Calculated properties

a rearranged form of amorphous InGaZnO4 with OH, after replacing 0.9 OH per nm² by Br, 1.16 nm² cell by r2SCAN+rVV10 (remark: one patch of a glass that a learned potential made) → ΔE$_{vac}$ vs. the unmodified surface (referenced to the potential deep in the slab) 0.52 eV
isolated Cu adatom on Co(0001) with 25% Mg in the top layer by transition-state theory on RPBE (remark: not checked against measurements; the added element's arrangement is assumed) → single-path hopping rate in the most favorable direction at 25 °C 1500 s⁻¹, single-path hopping rate in the most favorable direction at 100 °C 110000 s⁻¹, single-path hopping rate in the most favorable direction at 250 °C 1.5e+07 s⁻¹, single-path hopping rate in the most favorable direction at 400 °C 2.3e+08 s⁻¹
gaseous tris(trimethylsilyl)antimony (Sb(SiMe3)3), Sb atom (bonded to 3 Si), isolated molecule by HSE06 ΔSCF on r2SCAN+rVV10 geometries (remark: its lab check passed, but lacked some of these elements) → Sb 3d5/2 core-level shift with respect to Sb bound to 3 H atoms in gaseous SbH$_3$ -2.55 eV
bare bixbyite In2O3(111), reaction Hf(NMe2)4 → Hf(NMe2)3* + NMe2* (dissociative adsorption), 1.78 nm² cell by rev-vdW-DF2//r2SCAN+rVV10 (remark: not checked against measurements; charge probably enters the slab's conduction band, so it's sensitive to the k-mesh and method) → reaction energy with the separated reactants as the zero of energy, to the product -2.85 eV, reaction energy relative to the separated reactants, product at the best site found -3.08 eV
reaction Ti(CH3CH(CH3)O)4* → Ti(CH3CH(CH3)O)3(CH3C(CH3)O)* + H* on Si-terminated C54-TiSi2(111) by r2SCAN+rVV10//rev-vdW-DF2 (remark: this method puts whole depositions too far uphill) → ΔE of reaction with adsorbates at infinite separation 0.63 eV
1st TS of In-N scission in InN wet etching (etchant HBr, water solvent, cluster model InCl$_2$(H$_2$O)-NH$_2$), 3 further explicit waters, etchant at 1 mol/L, its parts already together, a path on which the metal first binds the new group; at this point: In-Br forms by B3LYP-D4/C-PCM (remark: the vibrations don't confirm a saddle) → distance between the central In and the leaving N 2.237 Å, imag. freq. (abs. value) 26 cm-1, internuclear distance of the nascent In–Br bond 3.814 Å, angle between the forming bond and the leaving-group bond 66 degrees
Cu2O(100) with 5.6 bridging OH per nm² (a model of copper's native oxide), reaction [C4H9O3P]H* + MoCl5 → [C4H9O3P]MoCl4* + HCl at a full inhibitor layer of butylphosphonic acid (bound by BuPO3H2 + OH* → PC4H10O3* + H2O; 5.6 per nm²), less one molecule per cell,, 1.43 nm² cell by HSE06-D3(BJ)//r2SCAN+rVV10 (remark: not checked against measurements; from a constrained structure, not a true saddle; its electronic state is in doubt; the adsorbed precursor is ionized, so this holds only at about one per cell; the reference layer relaxed to a lower form; the true top may be higher) → E$_a$ from the adsorbed state 1.54 eV
gaseous CF3SO3H, name: trifluoromethanesulfonic acid by binary-encounter-Bethe (BEB) theory on Hartree-Fock orbitals with an ωB97M-V threshold (remark: not checked against measurements) → Maxwellian electron-impact ionization rate coefficient at T$_e$ = 2 eV 2.7e-17 m³/s, Maxwellian electron-impact ionization rate coefficient at T$_e$ = 3 eV 4e-16 m³/s, Maxwellian electron-impact ionization rate coefficient at T$_e$ = 5 eV 4.5e-15 m³/s, Maxwellian electron-impact ionization rate coefficient at T$_e$ = 10 eV 3.7e-14 m³/s
gas-phase reaction CH3C(O)OH + Si(OH)(OSiH3)3 → H2O + Si(OSiH3)3(OC(O)(CH3)), second reactant: a molecular model of a lone silanol; surface modeled: silica by r2SCAN-D4//ωB97X-D3(BJ) (remark: not checked against measurements) → heat of reaction ΔH at 298 K 0.1 kJ/mol
SiHOC(CH$_3$)(CHC(CH$_3$)(O)) on the Ni/Si termination of NiSi(111) by optB88-vdW//rev-vdW-DF2 (remark: the same calculation in rev-vdW-DF2 missed its lab check) → formation energy with CH$_4$(g), H$_2$O(g), SiH$_4$(g) and H$_2$(g) as reference species 2.54 eV
SiO$_2$ (amorphous, 4.1 surface OH per nm²), N atom (in C4H12N2Sn; bonded to 2 C and Sn; accepting an H bond from O) of the adsorbed product of the step O-H* + O-Sn(NMe2)3* → (O)2Sn(NMe2)2* + HNMe2 (earlier: Sn(NMe2)4 binds at O-H and loses NMe2 as HNMe2), coverage 0.69 per nm² by HSE06 ΔSCF on r2SCAN+rVV10 geometries (remark: not checked against measurements; one small patch, and a learned potential made the glass; the surface is metastable, as it has a lower form; the product may have lower forms) → N 1s CLS w.r.t. N coordinated to 2 C and 1 Sn in a free Sn(NMe2)4 molecule 1.56 eV
C$_2$H$_2$ adsorbed on hydroxylated m-ZrO$_2$($\bar{1}$11), 4.5 bridging OH nm⁻², coverage 0.75 per nm², intact by RPBE-D3//r2SCAN+rVV10 (remark: not checked against measurements; a bond of the surface opens) → adsorption energy (negative if bound) -0.42 eV